First-principles data

| Formula | Space group | System | Method | Remark | Result |
|---|---|---|---|---|---|
| Cu(hfac)(vtms) adsorbed on Al-terminated θ-CuAl2(001) precovered with 13.7 H per nm² | - | 1.83 nm² cell, hfac: hexafluoroacetylacetonate, vtms: vinyltrimethylsilane, SiC5H12 | RPBE//rev-vdW-DF2 | the same calculation in rev-vdW-DF2 missed its lab check on clean surfaces; the surface itself rearranges; the layer rearranges into a higher form than its reference, and a lower one may exist; it may split as it lands; may include a further rebuilding of the surface | ΔE_ads (negative for stable adsorption) -0.10 eV |
| the reaction NiCp(NO)* → Ni(NO)* + (Cp)* on Si-terminated NiSi2(111) precovered with 7.8 Cl per nm² | - | 1.15 nm² cell | r²SCAN+rVV10//rev-vdW-DF2 | the same calculation in rev-vdW-DF2 missed its lab check on clean surfaces' barriers; an adsorbed state may be short-lived; the surface itself rearranges; the layer rearranges into a higher form than its reference, and a lower one may exist; only an estimate, as no saddle converged | energy barrier for the surface reaction from the adsorbed initial state 1.20 eV |
| MgO | Fm-3m | B on Mg's site next to Li on Mg's site, charge -1, spin 1/2, about Cs symmetry, nucleus: O with 5 Mg at 1.96 to 2.05 Å, 2.8 Å from the atom with the most spin, mean of 2 alike | DD-PBE0 on HSE06 geometries | - | a_iso(¹⁷O) -39.4 MHz; uniaxial hyperfine constant b of the oxygen-17 nucleus (A∥ = a + 2b) -4.30 MHz; CQ(¹⁷O) 1.69 MHz; site spin magnetisation (Voronoi-cell integration) 0.039 electrons |
| InAlP₂ | P4̄m2 | H replacing P (H_P) | HSE | - | r_min(H–Al), charge state q = +2 1.70 angstrom; displacement of H from the lattice site in charge state +2 0.76 angstrom; r_min(H–Al), charge state q = 0 1.87 angstrom; displacement of H from the lattice site in charge state 0 1.29 angstrom; r_min(H–Al), charge state q = -1 1.77 angstrom; displacement of H from the lattice site in charge state -1 1.19 angstrom |
| unfunctionalized RuAl(110) | - | ordered monolayer of the thiol C4H10S (R-SH → RS* + ½ H2, R = butyl), areal density 3.99 nm⁻², 1-molecule supercell | r²SCAN+rVV10 on rev-vdW-DF2 geometries | this kind of calculation missed its lab check; r2SCAN+rVV10's magnetism here may be an artefact; such changes were mostly too negative | work function change upon coating -1.25 eV |
| intermediate in the aqueous cleavage of the Ge-Si bond of Ge(SiH3)2(OH)-SiH3 (a cluster model of SiGe) by F⁻ with NH4⁺ | - | 3 further explicit waters, etchant at 1 mol/L, its parts already together, direct path with no adduct; at this point: with the bond broken and a new group on the center | B3LYP-D4/C-PCM | - | Ge-Si bond distance (bond to the leaving group) 4.139 angstrom; d(Ge–F) of the new bond 1.841 angstrom; bond angle between the newly attached and departing groups 98 deg |
| bixbyite indium oxide | Ia3̄ | complex of a H interstitial and Zn replacing In (Hᵢ–Zn_In), on In bonded to 6 O at 2.19 Å on average, magnetization 1 μB per cell at charge +1 and 0 μB per cell at charge 0, not the lowest-energy form at charge +1 | HSE | the host itself traps this carrier about as well | (+1/0) CTL above the VBM 0.29 eV; (+1/0) CTL below the CBM 2.32 eV |
| wurtzite gallium nitride | P6₃mc | Nb replacing Ga (Nb_Ga), charge 0, spin 1, about C3v symmetry, nucleus: N with 4 Ga at 1.94 to 1.95 Å, 4.44 Å from the atom with the most spin, mean of 6 alike | HSE | - | ¹⁴N isotropic hyperfine coupling constant 0.76 MHz; axial part b of the ¹⁴N hyperfine interaction (A∥ = a_iso + 2b) 0.10 MHz; CQ(¹⁴N) -0.10 MHz; η 0.64; site spin magnetisation (Voronoi-cell integration) 0.003 electrons; Np↑ − Np↓ in the atom's PAW sphere 0.001 electrons |
| gaseous Cr(C2H4)(CO)4 | - | name: tetracarbonyl(ethylene)chromium | binary-encounter-Bethe (BEB) theory on Hartree-Fock orbitals with an ωB97M-V threshold | not checked against measurements | electron-impact ionization rate constant (Maxwellian EEDF, Te = 2 eV) 5.2e-16 m³/s; electron-impact ionization rate constant (Maxwellian EEDF, Te = 3 eV) 3.3e-15 m³/s; electron-impact ionization rate constant (Maxwellian EEDF, Te = 5 eV) 1.9e-14 m³/s; electron-impact ionization rate constant (Maxwellian EEDF, Te = 10 eV) 1.1e-13 m³/s |
| gaseous SbHCl | - | name: chlorohydridoantimony | G0W0@ωB97X-D3(BJ)//ωB97X-D3(BJ) | not checked against measurements | binding energy of occupied level 1, counted from the highest, with levels of like energy grouped 8.6 eV; binding energy of occupied level 2, counted from the highest, with levels of like energy grouped 10.4 eV; binding energy of occupied level 3, counted from the highest, with levels of like energy grouped 10.7 eV; binding energy of occupied level 4, counted from the highest, with levels of like energy grouped 11.8 eV; binding energy of occupied level 5, counted from the highest, with levels of like energy grouped 12.2 eV; binding energy of occupied level 6, counted from the highest, with levels of like energy grouped 13.2 eV |
| CuAu-I ordered InGaAs₂ | - | complex of Zn replacing Ga and S replacing As (Zn_Ga–S_As), atomically ordered alloy, global-minimum geometry for each charge state q | HSE | not checked against measurements | lowest eigenvalue of the elastic dipole tensor in charge state 0 (positive for lattice expansion) -2.2 eV; intermediate principal elastic dipole component, charge 0 (sign convention: positive = expansive) -1.9 eV; elastic dipole tensor, max. principal value (q = 0, > 0 for expansion) -1.0 eV |
| (101) surface of α-cristobalite SiO₂ with 4.9 Q³ silanols/nm² | - | band of the O-H stretch of hydrogen-bonded OH bonded to Ta (one mode per cell) at the reacting site before the step Ta-O-H* + HfCl4 → Ta-O-HfCl3* + HCl (earlier: TaCl5 binds at O-H and loses Cl as HCl, then H2O replaces the grafted group's Cl with OH, releasing HCl (four times)), 1.6 nm² supercell | r²SCAN+rVV10 | such values missed their lab check in r2SCAN+rVV10; rough for a hydrogen-bonded group | Morse estimate of the anharmonic vibrational wave number 3216 cm-1 |
| polar orthorhombic (Pca21) Hf0.5Zr0.5O2 with Ta on 12.5% of the cation sites and N on 6.25% of the anion sites | - | stress-free, one quasi-random Hf14Zr14Ta4O60N4 cell, single domain, axis 1 the long one and 3 along the polarization as counted from fluorite | r²SCAN | not checked against measurements | piezoelectric charge coefficient (d33) -0.9 pm/V; piezoelectric charge coefficient (d31) -5.0 pm/V; piezoelectric charge coefficient (d32) -2.3 pm/V; piezoelectric charge coefficient (d15) -4.7 pm/V; piezoelectric charge coefficient (d24) 8.1 pm/V; effective piezoelectric coefficient d33,f of a clamped film along c -2.95 pm/V |
| a single Al adatom on Ir(111) under 1.5% of biaxial compression | - | - | RPBE | not checked against measurements | hopping barrier along the easiest diffusion direction 0.186 eV |
| the reaction Al(CH3)2Cl* → Al(CH3)2* + Cl* on Al/Ni-terminated NiAl(110) precovered with 3.2 PF3 per nm² | - | 0.94 nm² cell | optB88-vdW//rev-vdW-DF2 | the same calculation in rev-vdW-DF2 missed its lab check on clean surfaces' barriers; no saddle was found on the path | barrier along the proposed path, relative to the gas-phase reactant -0.76 eV; E_top − E_top(clean surface) for the proposed reaction path, both vs. gas phase 0.19 eV |
| Ti₃SiC₂ (titanium silicon carbide) | P6₃/mmc | Mg replacing Ti (Mg_Ti), most favorable crystallographically distinct site | optB86b-vdW on r²SCAN geometries | not checked against measurements | Mg impurity formation energy, referenced to bulk Mg and bulk Ti 2.74 eV |
| gaseous NHBr | - | name: bromohydridonitrogen | binary-encounter-Bethe (BEB) theory on Hartree-Fock orbitals with an ωB97M-V threshold | not checked against measurements | electron-impact TICS at 12 eV 0.283 Å²; electron-impact TICS at 15 eV 1.06 Å² |
| reactant complex of the gas-phase oxidative addition CuCp + CH3CH2I → Cu(C2H5)CpI | - | multiplicity: singlet | PBE0-D3(BJ)//ωB97X-D3(BJ) | not checked against measurements | enthalpy minus the summed enthalpies of the isolated reactants, all at 298 K -115.9 kJ mol⁻¹ |
| 4H-silicon carbide | - | complex of O replacing C and Mg replacing Si (O_C–Mg_Si), 4H polytype, charge +1, spin 1/2, on the hexagonal site of C and the quasi-cubic site of Si, about C1 symmetry, nucleus: Si with 4 C at 1.85 to 1.89 Å, 1.85 Å from the atom with the most spin, the lower in isotropic coupling's size of 2 such | r²SCAN on HSE06 geometries | the isotropic part lacks core polarization | Si-29 contact hyperfine constant 25.4 MHz; ²⁹Si anisotropic hyperfine parameter b (with A∥ = a + 2b) 0.56 MHz |
| transfer of PF₃ from adsorbed Rh(PF₃) to the Rh(100) surface, leaving a Rh adatom | - | - | RPBE//rev-vdW-DF2 | this method puts whole depositions too far uphill; a ligand is bound by another atom than usual | energy of reaction with all species adsorbed separately -0.32 eV |
| wurtzite zinc oxide | P6₃mc | complex of a Li interstitial and N replacing O (Liᵢ–N_O), charge +1, spin 1/2, about Cs symmetry, nucleus: Li with 3 O at 1.92 to 1.94 Å and 6 Zn at 2.38 to 2.48 Å, part of the defect, 2.45 Å from the atom with the most spin | r²SCAN on HSE06 geometries | - | contact hyperfine coupling to the lithium-7 nucleus -2.13 MHz; dipolar HFCC A_dip of ⁷Li (A∥ = A_iso + 2A_dip) 1.31 MHz; ⁷Li quadrupole coupling constant (QCC) -0.17 MHz; site spin magnetisation (Voronoi-cell integration) -0.001 electrons |
| single O vacancy in the near-interface region of an amorphous SiO₂/(010)-oriented β-Ga₂O₃ structure | - | at a depth of 4.3 Å in amorphous SiO₂ from interface 1, 2-fold coordinated by Si | r²SCAN | one site in one model; a metastable level in HSE06; the same calculation in HSE06 missed its lab check | ε(+1/0) − E_VBM(β-Ga₂O₃) 0.53 eV |
| TiSi | Pnma | dissolved K, rich limits set by the pure elements or spontaneous vacancies, ignoring other compounds | optB86b-vdW on r²SCAN geometries | the same calculation in r2SCAN missed its lab check; this route is in doubt | equilibrium Ea for Si-vacancy-assisted diffusion from the ground-state site, Ti-rich 1.97 eV; equilibrium activation energy for diffusion by the Si vacancy mechanism, relative to its most stable site (Si-rich limit) 5.87 eV |
| Aurivillius-phase SrBi2Ta2O9 | Cmc21 | Ce on Sr's site, in the growth that favours it most, with chemical potentials relative to the elements of -6.67 eV for Ce and -5.01 eV for Sr | r²SCAN with HSE06 band edges | not checked against measurements | E_form at the VBM (q = +2) -4.64 eV; E_form at the VBM (q = +1) -2.51 eV; formation energy ΔEf with the Fermi level at the center of the bandgap -0.87 eV |
| amorphous In-Ga-Zn oxide (In:Ga:Zn = 1:3:6) | - | Zn atom (bonded to 4 O; 3.97 Å from the defect) at interstitial H (charge +1; as a hydroxyl; nearest metals Zn at 2.5 Å, Zn at 2.5 Å, Zn at 2.6 Å, Ga at 3.1 Å and In at 3.6 Å) | r²SCAN | not checked against measurements; a learned potential made the glass; includes a lasting rearrangement of the glass; without the cell's charged background, about 0.2 eV higher per unit of positive charge; with the core hole its sign may differ | initial-state Zn 1s binding energy relative to the average for zinc in the defect-free film -0.12 eV; defect-induced initial-state shift in the Zn 1s binding energy of the same atom -0.13 eV |
| a-Ga-Zn-O (cation ratio Ga:Zn = 2:1) | - | O atom (bonded to 2 Ga and 1 Zn; 2.96 Å from the defect) at interstitial H (charge -1; as a hydroxyl; nearest metals Ga at 2.4 Å, Ga at 2.4 Å, Ga at 2.7 Å, Zn at 2.8 Å and Ga at 3.1 Å) | r²SCAN | such values missed their lab check; a learned potential made the glass; metals trap two of the electrons; includes a lasting rearrangement of the glass | ¹⁷O QCC (C_Q) 5.71 MHz; quadrupole asymmetry parameter η 0.40 |
| H₂O + Ti(OH)(OSiH₃)₃ → SiH₃(OH) + Ti(OH)₂(OSiH₃)₂ (in water) | - | 1 mol dm⁻³ in pure water, undissociated forms, no explicit solvent | r²SCAN-D4/SMD//B3LYP-D4 | checked against only a few measurements | ΔG of reaction (25 °C) 12.2 kJ mol⁻¹ |
| amorphous LaAlO3 | - | reaction Al-O + NH3 → Al-NH2 + H-O of one molecule with one Al-O bond, at one 1.79 Å bond picked as typical, with the attacked Al bonded to 4 O, and the leaving O to 2 Al and 1 La at angles of 93° and 126° to the bond | r²SCAN on r²SCAN+rVV10 geometries | barely checked against measurements; a learned potential made the glass; other bonds change too; probably about 0.2 eV too low, to judge by coupled cluster on molecules; the search is unsure in glasses with a metal; includes the molecule's move from another atom, where it may react more easily; the attacked bond doesn't fully break | barrier height from the molecule's lowest-energy configuration adjacent to the bond 1.21 eV |
| a-Ga-Zn-O (cation ratio Ga:Zn = 1:1) | - | Zn atom (neighbours O at 1.97, 2.05, 2.17 and 2.49 Å; H at 1.63 Å; nearest metal Ga at 2.90 Å; 1.63 Å from the defect) at an O vacancy with one H 2.5 Å away (charge -1; as H on metal; the missing O was bonded to 1 Ga and 2 Zn; the metals nearest to the vacant site are Ga at 1.6 Å, Zn at 1.7 Å, Zn at 2.2 Å, Ga at 2.9 Å and Ga at 3.3 Å) | r²SCAN | not checked against measurements; a learned potential made the glass; metals trap two of the electrons; without the cell's charged background, about 0.2 eV higher per unit of positive charge; with the core hole its sign may differ | initial-state Zn 1s binding energy relative to the average for zinc in the defect-free film 0.33 eV; defect-induced initial-state shift in the Zn 1s binding energy of the same atom 0.29 eV |
| subsurface O interstitial in TiN(100) | - | weakest-bound O at 5.6 atoms/nm² (4/cell), most stable subsurface site at depth ≤ 2.15 Å, others still adsorbed | r²SCAN+rVV10 on rescaled rev-vdW-DF2 geometries | the same calculation in rev-vdW-DF2 missed its lab check on pure metals; a host atom moved far off its site; reference state: metastable, as a structure with a displaced host atom lies lower | energy relative to adsorbed O 2.67 eV |
| reaction MoH2(Cp)* → MoH2* + (Cp)* on Si-terminated Mo5Si3(110) | - | - | optB88-vdW//rev-vdW-DF2 | the same calculation in rev-vdW-DF2 missed its lab check; the saddle has no imaginary mode on a rigid slab; the barrier may be far too high, as the path may not begin at the reactant's lowest pose | energy barrier for the surface reaction from the adsorbed initial state 2.38 eV |
| Ge(100)-(2×1):H with one H per dimer atom | - | etch step (*Ge)2(*GeH)Ge(OH) + H2O(g) → (*Ge)2Ge(OH)2 + *GeH2 (H2O breaking the Ge-Ge dimer bond), 1.28 nm² supercell | transition-state theory on rev-vdW-DF2//r²SCAN+rVV10 | r2SCAN+rVV10 missed its lab check on barriers | log10 of the forward rate per vacant site (s⁻¹) from the gas at a reactant partial pressure of 1 Torr and 25 °C -9.6; log10 of the forward rate per vacant site (s⁻¹) from the gas at a reactant partial pressure of 1 Torr and 250 °C -4.5; log10 of the forward rate per vacant site (s⁻¹) from the gas at a reactant partial pressure of 1 Torr and 600 °C -1.7; log10 of the elementary-step rate constant in s⁻¹ from the adsorbed state at T = 25 °C -6.9; log10 of the elementary-step rate constant in s⁻¹ from the adsorbed state at T = 250 °C 1.1; log10 of the elementary-step rate constant in s⁻¹ from the adsorbed state at T = 600 °C 5.3 |